Computed values

CsLiMgS2 (I-4m2), (100) surface, 6.2 Å film by SCAN+rVV10 → calculated electronic band gap 2.07 eV
YWO4 (Cmmm), (010) surface, 13.8 Å film by TASK → calculated electronic band gap 0.00 eV
In4AlN5 (Cm), (010) surface, 3.4 Å film by r2SCAN (remark: doubtful: the cells may differ in a second way, such as a distortion that only some of them made, so their differences needn't come from the stated change) → calculated electronic band gap 1.29 eV
CaPdCuGa2 (I-4m2), (100) slab, 8.5 Å film by HISS → calculated electronic band gap 0.00 eV
GaO, film, in (110) orientation,, about 9 Å thick by r2SCAN (remark: doubtful: a missing or small moment may come from starting with too little spin, or none) → calculated electronic band gap 0.00 eV
SrTe2 (I4/mcm), (100) slab, 10.4 Å film by N12-SX → calculated electronic band gap 1.75 eV
W2AlInO8 (P-3m1) by r²SCANh → calculated electronic band gap 4.21 eV
Ta2W9Mo (P-3m1) by SOGGA → calculated electronic band gap 0.00 eV
NbAu6Ni (P4/mmm) by optB88-vdW → calculated electronic band gap 0.00 eV
CaWO4 (I4_1/a), (101) slab, 4.7 Å film by HISS → calculated electronic band gap 7.41 eV
cubic BaSnO3 (Pm-3m) by HSE06 → calculated electronic band gap 2.61 eV [expt.: band gap 3.1 eV (perovskite)]
La5Ir2 (C2/c), (001) slab, 10.9 Å film by r2SCAN → calculated electronic band gap 0.00 eV
Ca2Cr3O8 (C2/m), (110) surface, 5.1 Å film by HSE06 (remark: doubtful: the cells may be in different spin or electronic states, so their differences needn't come from the stated change) → calculated electronic band gap 0.00 eV
La6PtZn5 (Cmmm), (100) slab, 7.8 Å film by HSE06 → calculated electronic band gap 0.00 eV
VMoTaO6 (P-42_1m), (001) slab, 17.1 Å film by HSE06 (remark: doubtful) → calculated electronic band gap 0.28 eV
Mn2AuC (R-3m), (11-20) slab, 8.6 Å film by HSE06 → calculated electronic band gap 0.00 eV
MgPtPdAl (F-43m) by HSE06 → calculated electronic band gap 0.00 eV
ZrTa2Fe3 (P4/mmm) by PBEsol+DMFT → calculated electronic band gap 0.00 eV
Ge3SSeTe (Cm) by r²SCAN+rVV10 → calculated electronic band gap 0.41 eV
Mg6Ga5Al (Immm) by HSE06 → calculated electronic band gap 0.00 eV
BeHg3S4 (Amm2) by r²SCAN50 → calculated electronic band gap 3.65 eV
Fe3Pt2Ni5 (P4/mmm), (110) slab, 5.5 Å film by HSE06 → calculated electronic band gap 0.00 eV
Cs2RbNbOF5 (I4mm), (100) slab, 13.3 Å film by HISS → calculated electronic band gap 0.00 eV
Zr6MnZn5 (Immm) by optPBE-vdW → calculated electronic band gap 0.00 eV